Simulation summary

Rb2NaHgF6 [I4/m, tetragonal]
functional: r2SCAN shifted to the HSE06 gap
refractive index at long wavelengths: 1.73
electronic permittivity: 2.98
refractive index at 589 nm: 1.41
birefringence at long wavelengths: 0.079
birefringence at 589 nm: 0.319
onset of direct absorption at 1 per μm: 1.49 eV

K2SeBr6 (potassium hexabromoselenate(IV)) [Fm-3m, cubic]
functional: r2SCAN+rVV10 shifted to the HSE06 gap
refractive index at long wavelengths: 2.35
electronic permittivity: 5.54
refractive index at 589 nm: 2.70
onset of direct absorption at 1 per μm: 2.64 eV
calculated onset above band gap: 0.37 eV
onset of direct absorption at 10 per μm: 2.68 eV

K3RhCl6 [P2_1/c, monoclinic]
functional: r2SCAN+rVV10 shifted to the HSE06 gap
refractive index at long wavelengths: 1.80
electronic permittivity: 3.24
refractive index at 589 nm: 1.85
birefringence at long wavelengths: 0.013
birefringence at 589 nm: 0.016
Abbe number: 22

K2MgSi4O10 [P-1, triclinic]
functional: r2SCAN shifted to the HSE06 gap
refractive index at long wavelengths: 1.52
electronic permittivity: 2.31
refractive index at 589 nm: 1.53
birefringence at long wavelengths: 0.008
birefringence at 589 nm: 0.008
Abbe number: 77

Tl2CdUBr8 [P2/m, monoclinic]
functional: r2SCAN+U shifted to the HSE06 gap
refractive index at long wavelengths: 1.92
electronic permittivity: 3.68
refractive index at 589 nm: 1.98
birefringence at long wavelengths: 0.113
birefringence at 589 nm: 0.136
Abbe number: 17

C10H12N2O5 [P2_1, monoclinic]
functional: r2SCAN+rVV10 shifted to the HSE06 gap
refractive index at long wavelengths: 1.71
electronic permittivity: 2.94
refractive index at 589 nm: 1.75
birefringence at long wavelengths: 0.126
birefringence at 589 nm: 0.142
Abbe number: 31

perovskite LaTmO3
functional: r2SCAN shifted to the HSE06 gap
refractive index at long wavelengths: 1.97
electronic permittivity: 3.87
refractive index at 589 nm: 2.00
birefringence at long wavelengths: 0.044
birefringence at 589 nm: 0.047
Abbe number: 46

BaZn2(BO3)2 [P2_12_12_1, orthorhombic]
functional: r2SCAN shifted to the HSE06 gap
refractive index at long wavelengths: 1.71
electronic permittivity: 2.93
refractive index at 589 nm: 1.73
birefringence at long wavelengths: 0.029
birefringence at 589 nm: 0.031
Abbe number: 57